Computed values

Sr2CuAg3 in Fmmm
functional: r²SCAN
volume-normalised absorption cross-section of a small spherical particle in water over 400–700 nm: 30 μm²/μm³
volume-normalised absorption cross-section of a small spherical particle in water over 700–1350 nm: 9.3 μm²/μm³

Ag2Ca5In in #140
functional: r²SCAN
volume-normalised absorption cross-section of a small spherical particle in water over 400–700 nm: 48 μm²/μm³
volume-normalised absorption cross-section of a small spherical particle in water over 700–1350 nm: 5.1 μm²/μm³

Al2Cu2La in #139
functional: r²SCAN
volume-normalised absorption cross-section of a small spherical particle in water over 400–700 nm: 20 μm²/μm³
volume-normalised absorption cross-section of a small spherical particle in water over 700–1350 nm: 6.4 μm²/μm³

MoRu2Zn in #123
functional: r²SCAN
volume-normalised absorption cross-section of a small spherical particle in water over 400–700 nm: 7.6 μm²/μm³
volume-normalised absorption cross-section of a small spherical particle in water over 700–1350 nm: 3.3 μm²/μm³

Au2PbRb2 in #15
functional: r²SCAN
volume-normalised absorption cross-section of a small spherical particle in water over 400–700 nm: 24 μm²/μm³
volume-normalised absorption cross-section of a small spherical particle in water over 700–1350 nm: 6.7 μm²/μm³

Ca2LaPdSr in #123
functional: r²SCAN
volume-normalised absorption cross-section of a small spherical particle in water over 400–700 nm: 44 μm²/μm³
volume-normalised absorption cross-section of a small spherical particle in water over 700–1350 nm: 7.0 μm²/μm³

BiPd3Sr2 in #166
functional: r²SCAN
volume-normalised absorption cross-section of a small spherical particle in water over 400–700 nm: 28 μm²/μm³
volume-normalised absorption cross-section of a small spherical particle in water over 700–1350 nm: 6.8 μm²/μm³

Mo3Nb2 in #139
functional: r²SCAN
volume-normalised absorption cross-section of a small spherical particle in water over 400–700 nm: 10 μm²/μm³
volume-normalised absorption cross-section of a small spherical particle in water over 700–1350 nm: 3.7 μm²/μm³

Au5Pd5Y2 in #12
functional: r²SCAN
volume-normalised absorption cross-section of a small spherical particle in water over 400–700 nm: 16 μm²/μm³
volume-normalised absorption cross-section of a small spherical particle in water over 700–1350 nm: 5.8 μm²/μm³

GaHfNi4 in #216
functional: r²SCAN
volume-normalised absorption cross-section of a small spherical particle in water over 400–700 nm: 13 μm²/μm³
volume-normalised absorption cross-section of a small spherical particle in water over 700–1350 nm: 5.2 μm²/μm³

Mg6PtRh2 in #136
functional: r²SCAN
volume-normalised absorption cross-section of a small spherical particle in water over 400–700 nm: 21 μm²/μm³
volume-normalised absorption cross-section of a small spherical particle in water over 700–1350 nm: 5.7 μm²/μm³

CrMoPt6 in #123
functional: r²SCAN
volume-normalised absorption cross-section of a small spherical particle in water over 400–700 nm: 9.3 μm²/μm³
volume-normalised absorption cross-section of a small spherical particle in water over 700–1350 nm: 3.3 μm²/μm³